Computed values

Crystal & Symmetry & Case & Method & Remark & E_surf [J/m²] \\
\hline
NbWMo (010) surface & Fmm2 & slab thickness = 4.5 Å & PET-OMAD-S (machine-learned potential) & - & 2.78 \\
Pb4SnSe5 (100) surface & I4/mmm & slab thickness = 6.4 Å & DFT-PBE & doubtful: it includes the strain energy of another functional's geometry & 0.47 \\
L12 Ni3Fe & Pm-3m & (111) surface, 4.1 Å film & EAM (force field) & - & 1.67 \\
hexagonal Lu2O3 (0001) surface & - & slab thickness = 11.4 Å & DFT-PBEsol & - & 0.87 \\